PBEsol gives HfZr<sub>3</sub>CN<sub>3</sub> (space group Pmm2, No. 25) a mean atomic volume of 11.9 Å³ per atom.

r2SCAN gives W<sub>4</sub>Nb<sub>3</sub> (space group I4/mmm, No. 139) a lowest zone-center optical phonon frequency (negative if imaginary) of 65.63 cm^-1.

PBEsol predicts that TaV2W3C3 (space group P3m1) (on the lattice of TaNb2W3C3) has a ρ<sub>ph</sub>(300 K) in the ab plane of 17.56 μΩ cm, a c-axis resistivity due to electron-phonon scattering at room temperature of 19.33 μΩ cm, a λ of 0.333 and a mean free path l<sub>e</sub> of conduction electrons at room temperature of 7.037 nm.

SCAN gives Mg<sub>2</sub>RuGa (space group Imm2, No. 44) (remark: doubtful: it includes the strain energy of another functional's geometry) an E<sub>f</sub> of -0.28 eV atom⁻¹.

r2SCAN predicts that SnSi<sub>6</sub>C (space group Pm, No. 6) has an E<sub>f</sub> of 0.25 eV atom⁻¹.

HSE03+SOC gives zirconium monoarsenide (space group R3m, No. 160) (remark: doubtful: it includes the strain energy of another functional's geometry) an energy per atom referenced to the P63/mmc structure of 39.25 meV per atom.

PET-OMat-S (machine-learned potential) gives Mg2HgZn3S6 (space group P3m1) (remark: without LO-TO splitting) a top zone-centre optical mode of 379 cm^-1.

r2SCAN predicts that IrPtSn<sub>4</sub> (space group P4/mmm, No. 123) has a lowest zone-center optical phonon frequency (negative if imaginary) of 86.20 cm^-1.

PBEsol predicts that α-rubidium azide has a mean atomic volume of 18.3 Å³ per atom.

PBEsol predicts that TlIn4Br3I2 (space group C2/m) has a polycrystalline longitudinal sound velocity of 2.066 km s⁻¹, a transverse elastic wave velocity in the polycrystal of 0.942 km s⁻¹ and a Debye temperature Θ<sub>D</sub> from the average sound velocity of 95.43 K.

revTPSS predicts that Ir<sub>2</sub>Si<sub>3</sub> (space group P-3m1, No. 164) (lattice parameters set to Co<sub>2</sub>Si<sub>3</sub> values) has an electronic density of states near the Fermi level (within about 0.2 eV) of 0.181 states/eV per atom.

r2SCAN predicts that LiBaSeH (space group P4/nmm, No. 129) has a hole effective mass m<sub>h</sub>* harmonically averaged over directions of 0.554 m_e.

MACE-MPA-0 (machine-learned potential) gives Ti2V3 (space group Fmmm) (remark: without LO-TO splitting) a top zone-centre optical mode of 269 cm^-1.

WC gives MgTi2O4 (space group Fd-3m) (+3% biaxial strain in the (110) plane) a calculated E<sub>gap</sub> of 0.00 eV.

r2SCAN gives CaAlNO (space group Pmc2<sub>1</sub>, No. 26) a hole effective mass m<sub>h</sub>* harmonically averaged over directions of 1.222 m_e.

TASK gives Cd<sub>3</sub>Zn<sub>5</sub>S<sub>8</sub> (space group P3m1, No. 156) (lattice parameters set to Mg<sub>3</sub>Zn<sub>5</sub>S<sub>8</sub> values) a calculated minimum direct band gap of 2.955 eV.

PBEsol+D3 gives Bi3SbO8 (space group P-1) a calculated E<sub>gap</sub> of 1.54 eV.

r2SCAN-L predicts that NaTlSe<sub>2</sub> (space group R3m, No. 160) (remark: doubtful: the gap is so narrow that the bands may be inverted) has an electron effective mass of 0.09 m_e.

r2SCAN predicts that In3Al2As2Bi3 (space group Imm2) has a mean atomic volume of 31.8 Å³ per atom.

LDA predicts that Y2SiBr2 (space group R-3m) has a lowest zone-center optical phonon frequency (negative if imaginary) of 79.29 cm^-1.

SevenNet-l3i5 (machine-learned potential) gives KLi2VO4 (space group I-42m) a mean atomic volume of 13.2 Å³ per atom.

r2SCAN predicts that YCuSTe (space group R-3m, No. 166) has an E<sub>f</sub> of -1.32 eV atom⁻¹.

HSE06 gives chalcopyrite CdSnP2 (space group I-42d) an a-axis lattice constant of 5.933 Å, a unit-cell parameter c of 11.59 Å, a crystallographic density D<sub>x</sub> of 4.772 g cm⁻³, an avg. NN distance r<sub>NN</sub> of 2.534 Å, a min. Sn–1NN distance of 2.518 Å and a largest Sn–ligand distance in the first coordination shell of 2.518 Å. When CdSnP2 (I-42d) is measured, a = 5.9 Å and the density is 4.853 g/cm³ (chalcopyrite, X-ray).

HISS gives Hf<sub>4</sub>PtAg (space group P4/mmm, No. 123) a lowest zone-center optical phonon frequency (negative if imaginary) of 61.16 cm^-1.

HSE06 gives RuSn (space group P63/mmc) (remark: without LO-TO splitting) a top zone-centre optical mode of 202 cm^-1.

r2SCAN+D3(BJ) gives W<sub>3</sub>SnS<sub>7</sub>Se (space group P3m1, No. 156) a lowest zone-center optical phonon frequency (negative if imaginary) of 14.60 cm^-1.

r2SCAN predicts that BaSrPd<sub>2</sub>Ge<sub>6</sub> (space group Amm2, No. 38) has an E<sub>f</sub> of -0.57 eV atom⁻¹.

OFR2 predicts that CaLa<sub>2</sub>Zn (space group P4/mmm, No. 123) has an electronic density of states near the Fermi level (within about 0.4 eV) of 1.228 states/eV per atom.

MACE-MPA-0 (machine-learned potential) gives Lu2Ga (space group I4/mmm) an arithmetic mean of the Voigt and Reuss shear moduli of 31.81 GPa, a modulus of elasticity (Hill average) of 80.39 GPa, a C<sub>11</sub> of 94.86 GPa, a C<sub>12</sub> of 24.18 GPa, a C<sub>13</sub> of 48.02 GPa and a C<sub>33</sub> of 80.97 GPa.

r2SCAN predicts that Y<sub>2</sub>Si<sub>3</sub>Al<sub>3</sub> (space group Pmmm, No. 47) has an E<sub>f</sub> of -0.31 eV atom⁻¹.

SevenNet-0 (machine-learned potential) gives ZnCdP<sub>4</sub> (space group Pc, No. 7) a transverse elastic wave velocity in the polycrystal of 1.929 km s⁻¹ and a Debye temperature Θ<sub>D</sub> from the average sound velocity of 230.9 K.

rVV10 predicts that HfTeS4 (space group C2/m) has an E<sub>f</sub> of -0.86 eV atom⁻¹.